DFT results

the aqueous cleavage of the Si-C bond of Si(CH2SiH3)(OH)2-CH2SiH3 (a cluster model of SiC or SiCO) by HF (3 further explicit waters, etchant at 1 mol/L, dissociative path) was studied in LC-ωPBE-D3(BJ)/SMD//B3LYP-D4 (remark: this method missed its lab check; no saddle was found, so a constrained structure stands in for it), where its ΔG of TS3 vs. separated reactants (Si-F bond forming, 3 H transfers, 25 °C) equals 139.6 kJ mol⁻¹.